Simulation summary

- amorphous SiO2 with 4.1 OH per nm², reaction O-H* + Hf(NMe2)4 → O-Hf(NMe2)3* + HNMe2 (Hf(NMe2)4 = tetrakis(dimethylamido)hafnium) at a full inhibitor layer of bis(dimethylamino)dimethylsilane (bound by SiMe2(NMe2)2 + H* → SiC4H12N* + C2H7N; 2.1 per nm²), less one molecule per cell,, 1.45 nm² cell, gas at 10 Pa: transition-state theory on HSE06-D3(BJ)//r²SCAN+rVV10 (remark: not checked against measurements; one patch of a glass that a learned potential made; the reference layer relaxed to a lower form; the slab has a lower form; with estimated vibrations) Arrhenius activation energy of desorption of the gaseous product (250 °C) 0.41 eV, log10 of the rate constant of desorption of the gaseous product in s⁻¹ (250 °C) 12.9